First-principles data

* Pd2AlSn3 (#224): PBEsol volume 20.9 Å³/atom
* Ag2ZnSiS2Te2 (#42): rVV10 calculated band gap 0.00 eV
* Ti4IrPt (#123): HISS (remark: without LO-TO splitting) top optical phonon 390 cm-1
* Ruddlesden-Popper Sr3Fe2O6 (I4/mmm), +3% shear strain between [001] and [110]: HISS (remark: not the ground state) largest spin moment on one atom 4.069 μB